Computed values

SnHf3O8 [Immm], (001) surface, 6.8 Å film
functional: DFT-PBEsol
surface energy γ: 0.99 J m-2

monoclinic InGa2AlP3Sb [Pm]
functional: AM05
mean atomic volume: 24.0 A^3/atom